[Cr(C₂H₈N₂)(OH)(H₂O)₃]²⁺ complex in water, octahedral, quartet, ligand bound by 2 amine N; ligand, in any protonation state: ethylenediamine | ωB97M-V/SMD//B3LYP-D4 with no outer waters | Wiberg bond order from Cr to the ligand's amine N: 0.41 | Wiberg bond order from Cr to hydroxide: 0.67 | lowest Wiberg bond order from Cr to water: 0.25 | highest Wiberg bond order from Cr to water: 0.29